{"compound": "hexagonal Hf₂GeN", "space_group": "P6₃/mmc, #194", "method": "r²SCAN", "net magnetization [μ_B/atom]": 0.00}
{"compound": "InAsTe2", "space_group": "R3m", "method": "r2SCAN+rVV10", "net magnetization [μ_B/atom]": 0.00}